Computed values

trigonal HfZr2N3 [P-3m1, no. 164], neutral N-site vacancy (next to 6 Zr), supercell of 24 atoms by DFT (PBEsol) (remark: doubtful) → DOS within ~0.4 eV of E_F 0.331 states/eV per atom
cubic LiAgTe [F-43m, no. 216], (110) slab, 9.2-Å-thick slab by HSE06@PBE → CBM depth below vacuum 2.83 eV
trigonal ordered MoS1.25Se0.75 [P3m1, no. 156], neutral Se-site vacancy (site 1 of 3), pure-element reservoirs, 36-atom supercell by SevenNet-0 (machine-learned potential) (remark: doubtful: it includes the strain energy of another functional's geometry) → energy of formation 2.15 eV
orthorhombic Zn2SiO4 [Pbam, no. 55] by rigid-ion Morse (force field) → G_Hill 92.56 GPa, isotropic Young's modulus in the Voigt–Reuss–Hill (VRH) scheme 240.8 GPa, Hill-averaged Poisson ratio 0.301, aggregate compressional wave velocity V_P 7.509 km/s, transverse sound velocity v_t of the polycrystalline aggregate 4.008 km/s, Debye temperature from elastic constants 636.7 K [experiment: Zn2SiO4 (willemite, R-3): Debye temperature 815 K (298 K, calorimetric, effective value from room-temperature heat capacity)]